{"formula": "rhombohedral barium bismuthate", "case": "(112̄0) biaxial strain, ε = +1.5%", "xc": "DFT-PBEsol", "mean in-plane stress, positive in tension [GPa]": 1.838}
{"formula": "Hg₃SSe₂", "sg": "P3m1, no. 156", "xc": "Stillinger-Weber (force field)", "volume [Å³/atom]": 27.1}
{"formula": "In₂TaAsO₈", "sg": "Cmmm, no. 65", "xc": "HISS", "volume [Å³/atom]": 11.4}
{"formula": "intermetallic Ba₂Zn₃Sn", "sg": "Pmm2, no. 25", "xc": "hybrid DFT (HSE06)", "density of states within about 0.2 eV of the Fermi level [states/eV per atom]": 0.464}
{"formula": "Pt3Cd2", "sg": "P-3m1", "xc": "MS0", "formation energy [eV/atom]": -0.09}
{"formula": "palladium platinum telluride PdPtTe₂", "sg": "Pmmm, no. 47", "xc": "DFT (r2SCAN)", "calculated band gap [eV]": 0.00}
{"formula": "lead tin mercury selenide Pb₂Sn₂HgSe₅", "sg": "Cm, no. 8", "xc": "DFT-PBEsol", "calculated band gap [eV]": 0.25}
{"formula": "SnGeS₄", "sg": "Pc, no. 7", "xc": "DFT-PBEsol", "bulk modulus [GPa]": 17}